Computed values

Crystal; Symmetry; System; Theory; Remark; Result
NbCoPb; F-43m; zirconium atom occupying a niobium lattice site, 1 in 8; DFT-PBEsol; doubtful: the moment doesn't fit the electron count, so bands are partly filled on this k-mesh; "calculated largest energy gap near the Fermi level 0.868 eV; calculated energy of the lowest unoccupied state relative to the highest occupied state 0.000 eV"
Bi3SbSTe5; P1; -; HSE06+D3(BJ); -; "calculated largest energy gap near the Fermi level 0.487 eV; calculated energy of the lowest unoccupied state relative to the highest occupied state 0.487 eV"
Hf2SnS6; P-3m1; -; DFT-HSE06; -; "calculated largest energy gap near the Fermi level 1.868 eV; calculated energy of the lowest unoccupied state relative to the highest occupied state 1.868 eV"
HfSnS4; P-3m1; neutral Hf vacancy, 24-atom cell; DFT-HSE06; doubtful: the moment doesn't fit the electron count, so bands are partly filled on this k-mesh; "calculated largest energy gap near the Fermi level 0.370 eV; calculated energy of the lowest unoccupied state relative to the highest occupied state 0.000 eV; cell spin magnetic moment 3 μ_B; largest local spin magnetic moment μ_spin 0.331 μ_B"